Calculated properties

crystal, space group, case, method, remark, result
CH3CCHC(ads) → CH2CCHC(ads) + H(ads) on Al/Cu-terminated θ-CuAl2(101), -, -, RPBE//rev-vdW-DF2, not checked against measurements, ΔrE for separately adsorbed species 0.85 eV
ZnGaInO4, P2/m, "defect pair of hafnium substituting for indium and the fluorine interstitial, cations ordered, In site, first shell of 6 O with mean distance 2.19 Å, m_tot = 1 μB at q = +1 and 0 μB at q = 0, metastable (not lowest-energy) state at q = +1", HISS, such values missed their lab check, "relaxation energy in charge state +1, from the equilibrium geometry of charge state 0 1.32 eV; relaxation energy in charge state 0, from the equilibrium geometry of charge state +1 2.44 eV"
"indium-doped HfO2 in the polar Pca2_1 phase, In on 6.25% of cation sites with compensating V_O on 1.56% of O sites", -, "(001) epitaxial film, biaxial strain of -2%, alloy modelled by one Hf30In2O63 SQS, spatially uniform switching by oxygen transit through the metal planes, via Pbcm", DFT (LDA), not checked against measurements, "energy offset of the reversed-polarization state from the starting state, without dopant migration 11.2 meV per formula unit; half of the polarisation reversal 2P_s along the c-axis 67.9 μC/cm²"
C, Fd-3m, "N on C's site next to a vacancy of C, net spin 2 μB at charge -1 and 1 μB at charge -2", DD-r2SCAN, -, (−1/−2) thermodynamic transition level above the valence band edge 5.08 eV; (−1/−2) thermodynamic transition level below the conduction band edge 0.51 eV
Au, Fm-3m, "vacancy-mediated osmium diffusion, replacing gold, with a gold-site vacancy as its partner", DFT (r2SCAN), not checked against measurements, "activation energy for migration in three dimensions 1.36 eV; highest transition-state energy among the impurity hops, referenced to the ground-state impurity–vacancy complex 1.36 eV; vacancy–solute binding energy, positive for attraction 0.05 eV"
"AbC AbC-stacked ZrSSe/SnSe2 heterobilayer with ZrSSe on top, ordered Se-Zr-S from the bottom", -, "sites labeled bottom to top, uppercase for anions and lowercase for cations, strained to the same lattice parameter", rev-vdW-DF2, not checked against measurements, Ev vs. top-surface vacuum level -5.922 eV; E_CBM − E_vac (top side) -5.378 eV
a-In-Ga-O (cation ratio In:Ga = 2:1), -, "O atom (bonded to 4 In; 3.54 Å from the defect) at interstitial H (charge -1; as a hydroxyl; nearest metals Ga at 2.3 Å, In at 2.4 Å, In at 2.5 Å, In at 2.7 Å and In at 2.8 Å)", HSE06 on r2SCAN geometries, "such values missed their lab check; a learned potential made the glass; it may ionize in a larger cell; metals trap two of the electrons, and in HSE06 such forms are almost never as stable as charge +1", ¹⁷O quadrupolar coupling constant C_Q 1.69 MHz
the aqueous cleavage of the Si-O bond of Si(OH)3-OB(OH)3⁻ (a cluster model of borosilicate glass) by HF with H3PO4, -, "3 further explicit waters, etchant at 1 mol/L, its parts already together, associative path", r2SCAN-D4/SMD//B3LYP-D4, this method missed its lab check, maximum Gibbs energy rise from the reactants or any minimum to a later transition state at 25 °C 56.4 kJ/mol; lg(k/s⁻¹) per bond from Eyring theory at 25 °C and c(preassociated etchant) = 1 mol/L 2.9
"aqueous conversion of [Ce(C3H3O4)(H2O)7]³⁺ (capped square antiprismatic, singlet, ligand bound by 2 carboxyl O, protonated at carboxyl O) to [Ce(C3H3O4)(H2O)8]³⁺ (capped square antiprismatic, singlet, ligand bound by 1 carboxyl O, protonated at carboxyl O)", -, "balanced by liquid water; ligand, in any protonation state: malonate", ωB97M-V/SMD//B3LYP-D4 with 12 explicit outer waters and a learned potential's vibrations, not checked against measurements; unsure by about 10 kJ/mol, Gibbs energy change under standard-state conditions at 25 °C 39.0 kJ/mol
single Au adatom at an A step (with a square microfacet) of Ru(0001), -, -, transition-state theory on RPBE with PBEsol's prefactor, the same calculation in r2SCAN+rVV10 missed its lab check on barriers, Γ_edge per path for hops along the step foot at 25 °C 5.8e+06 s⁻¹; Γ_edge per path for hops along the step foot at 100 °C 8e+07 s⁻¹; Γ_edge per path for hops along the step foot at 250 °C 1.6e+09 s⁻¹; Γ_edge per path for hops along the step foot at 400 °C 8.4e+09 s⁻¹
wurtzite AlN, -, "sodium substituting for aluminum, charge +2, spin 1, about C3v symmetry, nucleus: Al with 4 N at 1.86 to 1.92 Å, 1.92 Å from the atom with the most spin, mean of 3 alike", PBEsol on HSE06 geometries, the ground state is unsure; may be spin-contaminated, ²⁷Al quadrupolar coupling constant 5.96 MHz; atomic spin population (Voronoi partitioning) 0.001 electrons
an O vacancy near the interface of nitrided SiO2 on 4H-SiC(11-20), -, "2.6 Å into the amorphous SiO2 from interface 1, at a site bonded to 2 Si", hybrid DFT (HSE06), one site in one model; its rebonding leaves an atom further out short of a bond; not converged with the cell's size; a charge may be bound only by the small cell; this method missed its lab check, effective correlation energy U_eff at charge state +1 -2.26 eV
amorphous In-Ga-Zn oxide (In:Ga:Zn = 1:1:2), -, "O atom (bonded to 1 In, 1 Ga and 2 Zn; 3.48 Å from the defect) at interstitial H (charge +1; as a hydroxyl; nearest metals Zn at 2.4 Å, In at 2.6 Å, In at 2.7 Å, Zn at 2.9 Å and Zn at 3.0 Å)", HSE06 on r2SCAN geometries, such values missed their lab check; a learned potential made the glass, ¹⁷O quadrupolar coupling constant C_Q -1.59 MHz
h-BN, -, "defect pair of magnesium substituting for boron and silicon substituting for boron, at the measured lattice, charge +1, spin 1/2, about C1 symmetry, nucleus: N with 3 B at 1.44 to 1.45 Å, 2.39 Å from the atom with the most spin", hybrid DFT (HSE06), -, a_iso(¹⁴N) 8.79 MHz; ¹⁴N anisotropic hyperfine constant b (A∥ = a + 2b) 2.59 MHz; ¹⁴N nuclear quadrupole coupling constant 0.26 MHz; EFG asymmetry parameter η 0.86; atomic spin population (Voronoi partitioning) 0.042 electrons; integrated s spin density inside the atomic PAW sphere 0.004 electrons
aminated (001) surface of monoclinic HfO2 with 3.8 bridging NH2 and 3.8 bridging OH groups per nm², -, "O atom (in HO2; bonded to H and O; donating an H bond to O) of reacted O3 (split into HO2 (with H from the slab, on Hf) and H2NO (with NH2 from the slab, with no bond to the surface)), areal coverage of 0.95 per square nanometer", r2SCAN+rVV10, "the surface is metastable, as it has a lower form; other products may be lower", O-H bond distance 1.01 Å; r(O-O) 1.39 Å; H···O hydrogen-bond length (as donor) 1.59 Å; vertical offset Δz from the highest non-H atom of the pre-adsorption surface 1.5 Å
bare GaN(10-10), -, "surface Ga atom (bonded to 3 N, and to O of the adsorbate; level with the adsorbate-free surface's top heavy atom) beside intact adsorbed N2O, coverage 1.01 per nm²", HSE06 ΔSCF on r2SCAN+rVV10 geometries, "its lab check passed, but had no case like this; its calibration, in a metal, may not carry over", BE(Ga 2p3/2) relative to E_vac of the surface prior to adsorption (single-line experimental calibration) 1122.01 eV